We ran HSE06 on r²SCAN geometries on an O atom (bonded to 3 In and 1 Zn; 3.97 Å from the defect) at interstitial H (charge -1; as a hydroxyl; nearest metals Zn at 2.6 Å, Zn at 2.6 Å, In at 2.6 Å, In at 2.6 Å and Ga at 2.7 Å) in amorphous multicomponent oxide with In, Ga and Zn cations in a mole ratio of 5:1:3 (remark: such values missed their lab check; a learned potential made the glass; metals trap two of the electrons, and in HSE06 such forms are almost never as stable as charge +1; includes a lasting rearrangement of the glass) and found that its quadrupole coupling C_Q of ¹⁷O is 2.62 MHz.

We ran r²SCAN on an O atom (bonded to 2 In, 1 Ga and 1 Zn; 2.44 Å from the defect) at interstitial H (charge -1; as H on metal; nearest metals Zn at 1.9 Å, In at 1.9 Å, Zn at 2.1 Å, Zn at 2.2 Å and In at 3.4 Å) in amorphous multicomponent oxide with In, Ga and Zn cations in a mole ratio of 2:1:3 (remark: such values missed their lab check; a learned potential made the glass; usually not the lowest form at this charge; includes a lasting rearrangement of the glass) and found that its quadrupole coupling C_Q of ¹⁷O is -3.28 MHz and its field-gradient asymmetry η is 0.67.

We ran LAK on r²SCAN geometries on an O atom (bonded to 1 In and 3 Zn at 1.93 to 2.20 Å) in non-crystalline In-Zn oxide of metal composition In:Zn = 1:2 (sample 7, generated by quenching, no defect introduced) (remark: such values missed their lab check; a learned potential made the glass) and found that its quadrupole coupling C_Q of ¹⁷O is 1.07 MHz.

We ran r²SCAN on an O atom (bonded to 1 In and 3 Zn; 3.44 Å from the defect) at an O vacancy holding one H (charge +1; as H on metal; the missing O was bonded to 4 Zn; nearest metals Zn at 1.9 Å, Zn at 2.0 Å, Zn at 2.0 Å, Zn at 3.0 Å and Zn at 3.5 Å) in non-crystalline In-Zn oxide of metal composition In:Zn = 1:3 (remark: such values missed their lab check; a learned potential made the glass) and found that its quadrupole coupling C_Q of ¹⁷O is 1.54 MHz and its field-gradient asymmetry η is 0.53.

We ran r²SCAN on an O atom (bonded to 3 In and 1 Ga; 3.84 Å from the defect) at an O vacancy holding two H (charge +2; as one H on metal and a hydroxyl; the missing O was bonded to 4 In; nearest metals In at 2.1 Å, In at 2.2 Å, In at 2.5 Å, In at 2.6 Å and Ga at 3.6 Å) in amorphous In-Ga oxide (In:Ga = 2:1) (remark: such values missed their lab check; a learned potential made the glass) and found that its quadrupole coupling C_Q of ¹⁷O is 2.40 MHz and its field-gradient asymmetry η is 0.50.

When an O atom (bonded to 3 Ga; 3.16 Å from the defect) at interstitial H (charge +1; as a hydroxyl; nearest metals Ga at 2.4 Å, Zn at 2.6 Å, Zn at 2.6 Å, Ga at 2.6 Å and Zn at 2.7 Å) in non-crystalline Ga-Zn oxide of metal composition Ga:Zn = 1:1 is calculated with LAK on r²SCAN geometries (remark: such values missed their lab check; a learned potential made the glass), the quadrupole coupling C_Q of ¹⁷O is 5.67 MHz.

When an O atom (bonded to 1 In, 1 Ga and 1 Zn; to 1 In, 1 Ga and 2 Zn without the defect; 2.75 Å from the defect) at an O vacancy with one H 3.1 Å away (charge -1; as H on metal; the missing O was bonded to 1 In, 2 Ga and 1 Zn; the metals nearest to the vacant site are Zn at 1.6 Å, In at 2.0 Å, Ga at 2.3 Å, In at 3.2 Å and Ga at 3.4 Å) in InGaZnO$_4$ in a low-density amorphous state at 5.24 g/cm³ is calculated with LAK on r²SCAN geometries (remark: such values missed their lab check; a learned potential made the glass; it may ionize in a larger cell; metals trap two of the electrons, and in HSE06 such forms are almost never as stable as charge +1), the quadrupole coupling C_Q of ¹⁷O is 4.92 MHz.

We ran HSE06 on r²SCAN geometries on an O atom (bonded to 3 In and 1 Zn; 3.48 Å from the defect) at two interstitial H from a split H2 (charge 0; as one H on metal and a hydroxyl; the metals nearest to either H are Zn at 1.8 Å, In at 2.0 Å, Zn at 2.5 Å, In at 2.6 Å and In at 2.6 Å) in non-crystalline In-Zn oxide of metal composition In:Zn = 2:1 (remark: such values missed their lab check; a learned potential made the glass) and found that its quadrupole coupling C_Q of ¹⁷O is 3.46 MHz.